compound & symmetry & case & method & remark & electron affinity χ [eV] & measured \\
\hline
lanthanum orthoantimonate(010) surface & No. 60 & 6.5 Å film & PBEsol & - & 2.7 & - \\
chalcopyrite zinc tin diphosphide(110) surface & - & 4.0 Å film & HSE06@PBE & - & 4.0 & ZnSnP2 (chalcopyrite, I-42d): electron affinity 4.25 eV \\
Pb$_{2}$Sn$_{2}$S$_{3}$O & - & 2D form & PBE & - & 2.5 & - \\
Hf$_{2}$ZrS$_{4}$Se$_{2}$ & No. 12 & 2D form, 1 layer & r2SCAN & - & 5.1 & - \\
thortveitite (scandium pyrosilicate) & - & (110) surface plane, 15.2 Å film & WC & - & 3.1 & - \\
orthorhombic ZnGeN2 & Pna21 & (100) surface, 10.8 Å film & HSE06@PBE & - & 4.0 & - \\
BeCd$_{2}$SSe$_{2}$(010) surface & No. 44 & 12.3 Å film & SCAN & - & 4.0 & - \\
BiSbTe$_{3}$ & No. 160 & 2D form, 2 layers & HSE06@PBE & doubtful & 4.2 & - \\
cubic cadmium(II) fluoride(111) surface & - & 19.0 Å film & LAK & - & 5.1 & CdF2 (fluorite, Fm-3m): electron affinity 4 eV (single crystal, photoemission yield) \\
CdZn$_{3}$O$_{4}$(11$\bar{2}$0) surface & No. 156 & 4.9 Å film & PBEsol & - & 4.6 & - \\
Rb$_{2}$LiFeF$_{6}$(11$\bar{2}$0) surface & No. 164 & 9.1 Å film & PBEsol & - & 5.0 & - \\
CdHgTe$_{2}$(11$\bar{2}$0) surface & No. 156 & 6.8 Å film & LDA & - & 4.1 & - \\
InGaAs$_{2}$(11$\bar{2}$0) surface & No. 156 & 4.2 Å film & LDA & - & 3.8 & - \\
SnGeO4 & P21/c & (001) surface, 9.9 Å film & HSE06@PBE & - & 6.8 & - \\
InGaAlAs$_{3}$(010) surface & No. 44 & 6.2 Å film & PBE & - & 4.7 & - \\
InSbSTe2 & R3m & sheet, 2 layers & PBE+D3(BJ) & doubtful & 4.8 & - \\
barium dichloride & - & film with its surfaces parallel to the (10$\bar{1}$0) planes, about 14 Å thick & PBEsol & - & 2.3 & - \\
Zn$_{3}$SeTe$_{2}$(11$\bar{2}$0) surface & No. 156 & 8.5 Å film & r2SCAN & - & 3.4 & - \\
GeSiO4 & Cmmm & (010) surface, 6.2 Å film & rev-vdW-DF2 & - & 5.9 & - \\
Al$_{2}$PSb(11$\bar{2}$0) surface & No. 160 & 14.4 Å film & r2SCAN+D3(BJ) & - & 4.4 & - \\
stibnite antimony(III) sulfide & No. 62 & 2D form, 3 layers & HSE06@PBE & - & 3.9 & - \\
Ga2PSb & - & (11-20) film, about 8 Å thick ({110} on the underlying cubic axes) & LDA & - & 4.3 & - \\
rhombohedral CrCl3 & R-3 & sheet, 2 layers & LDA & - & 5.1 & - \\
chalcopyrite silver gallium diselenide(110) surface & - & 6.3 Å film & PBEsol & - & 4.4 & - \\